{"formula": "Ti2NbAl3 (10-10)", "sg": "P-3m1", "case": "15.6 Å slab", "xc": "DFT (PBEsol)", "mean nearest-neighbour distance [Å]": 2.653, "height difference between the highest and lowest nuclei in the film [Å]": 14.48, "minimum distance between any two atoms [Å]": 2.594}
{"formula": "CuAu-type In0.5Ga0.5As", "case": "Zn replacing In (ZnIn), 1-in-8 replacement", "xc": "DFT (PBEsol)", "energy of substitution [eV]": 0.36}
{"formula": "CuInAl (110)", "sg": "Fmmm", "case": "8.8 Å slab", "xc": "DFT (PBEsol)", "density of states N(E) averaged over approximately EF ± 0.2 eV [states/eV per atom]": 0.376}
{"formula": "ordered Cd0.5Hg0.5Se", "sg": "P3m1", "xc": "DFT (PBEsol)", "atomic volume [Å³/atom]": 28.7}
{"formula": "B3 zinc monoxide (110)", "case": "9.7 Å slab", "xc": "r2SCAN meta-GGA", "CBM depth below vacuum [eV]": 4.56, "measured": "ZnO (P63mc): electron affinity = 4.35 eV (approximate)"}
{"formula": "TiNbO4 (100)", "sg": "I-4m2", "case": "5.9 Å slab", "xc": "DFT-LDA", "density of states N(E) averaged over approximately EF ± 0.2 eV [states/eV per atom]": 0.407, "spin polarization near the Fermi level [%]": 17.07, "largest atomic spin magnetic moment [μ_B]": 0.242}
{"formula": "BeGeAs2 (11-20)", "sg": "R3m", "case": "5.7 Å slab", "xc": "r2SCAN meta-GGA", "remark": "doubtful: it includes the strain energy of another functional's geometry", "specific surface energy [J/m^2]": 0.86}
{"formula": "SrFe2As2", "sg": "I4/mmm", "xc": "DFT-LDA", "remark": "doubtful", "density of states N(E) averaged over approximately EF ± 0.2 eV [states/eV per atom]": 0.632}
{"formula": "AgSn2", "sg": "Fm-3m", "xc": "r2SCAN meta-GGA", "density of states N(E) averaged over approximately EF ± 0.4 eV [states/eV per atom]": 0.467}
{"formula": "ordered AlAs0.5Sb0.5 (11-20)", "sg": "P3m1", "case": "8.4 Å slab", "xc": "MACE-MPA-0+D3(BJ) (machine-learned potential)", "specific surface energy [J/m^2]": 0.68}
{"formula": "YNbO4 (yttrium orthoniobate)", "sg": "P2_1", "case": "(100) facet, 10.2 Å slab", "xc": "SevenNet-0 (machine-learned potential)", "specific surface energy [J/m^2]": 0.85}
{"formula": "Zn2TiSnO6", "sg": "R3", "xc": "MACE-MPA-0 (machine-learned potential)", "atomic volume [Å³/atom]": 11.4}